Compound	Symmetry	Case	Functional	Remark	Surface energy [J m⁻²]
Pd2AuAgSn4	P-3m1	(11-20) surface, 10.4 Å film	HSE06	doubtful: it includes the strain energy of another functional's geometry	0.84
beryllium hydride	I-42d, tetragonal	(1 1 0)-oriented surface, 11.1 Å slab	r2SCAN	-	0.95
Ti2BN	Cmcm, orthorhombic	(1 0 0)-oriented surface, 7.8 Å slab	HSE12s	doubtful: it includes the strain energy of another functional's geometry	3.16
Ni2AgIn2	P-3m1, trigonal	(10-10)-oriented surface, 11.2 Å slab	PBEsol	doubtful: the cell's symmetry or starting geometry may have kept it from a lower structure	1.46
WIr	P4/mmm, tetragonal	(1 1 0)-oriented surface, 7.8 Å slab	LDA	doubtful: it includes the strain energy of another functional's geometry	3.95
Pb5SnS4Se2	P-3m1, trigonal	(10-10)-oriented surface, 10.9 Å slab	r2SCAN	-	0.36
RbMoPO5Cl	P4/nmm	(100) surface, 12.9 Å film	r2SCAN	-	0.42
ScFeCo2Sb2	Pmn21	(100) surface, 8.3 Å film	PBEsol	-	1.53
TiTa2Nb2	C2/m	(110) surface, 13.0 Å film	PET-OMAD-S (machine-learned potential)	-	2.37
cesium monouranate	I4/mmm, tetragonal	(1 0 0)-oriented surface, 4.4 Å slab	PBEsol	-	0.46
K4CdBi2	R-3m, rhombohedral	(11-20)-oriented surface, 6.1 Å slab	PBEsol	-	0.21
CuTiGe	P63mc, hexagonal	(11-20)-oriented surface, 6.1 Å slab	PBEsol	-	1.85
Hf5AlPb2	I4/mcm	(101) surface, 9.8 Å film	HSE03	doubtful: it includes the strain energy of another functional's geometry	1.61
AuBiO2	P21/m	(010) surface, 10.9 Å film	r2SCAN+D3(BJ)	-	0.64
V8AlGe2	C2/m, monoclinic	(1 1 0)-oriented surface, 7.9 Å slab	HSE06	doubtful: it includes the strain energy of another functional's geometry	2.83
Zr4Ag	I4/m, tetragonal	(1 0 1)-oriented surface, 10.7 Å slab	r2SCAN	doubtful: it includes the strain energy of another functional's geometry	1.88